Simulation summary

compound, space group, system, theory, result
CuAu-ordered AsGa₂P, -, -, r²SCAN, E_form -0.48 eV/atom
S₄SnZn₂, "I4̄2m, tetragonal", -, HSE, theoretical minimum vertical gap between the valence and conduction bands 2.80 eV; theoretical E_gap with SO coupling 2.78 eV
Al₇GaO₄₈Ta₁₆, "Fmmm, orthorhombic", -, HSE, theoretical E_gap 1.09 eV
La₃PtSn, "Pnma, orthorhombic", (001) slab, r²SCAN, surface energy 0.84 J/m^2
O₃PdSr₂, "Immm, orthorhombic", -, HSE, theoretical E_gap 2.04 eV
Cu₂SnY₂, "P4/mbm, tetragonal", -, r²SCAN, net magnetic moment μ 0.00 Bohr magnetons per atom
Ge₄SeSnTe₄, "R3m, rhombohedral", -, HSE06+D3, E_form -0.15 eV/atom
Al₃CdSr, "I4̄m2, tetragonal", -, r²SCAN, average volume per atom 23.1 Å³/atom